DFT results

1. Fe3Ni(0001) surface (R-3m, no. 166), 6.5 Å thick film: HSE06 calculated energy band gap 0.00 eV
2. RuB(010) surface (Immm, no. 71), 12.3 Å thick film: LDA vacuum work function 5.75 eV
3. Mn5Rh (P-62m): PBEsol bulk modulus K 310 GPa
4. Ag2HgSe2 (P-1, no. 2): AM05 calculated widest DOS gap near the Fermi level E_F 0.597 eV, calculated gap between the highest occupied and lowest unoccupied levels 0.597 eV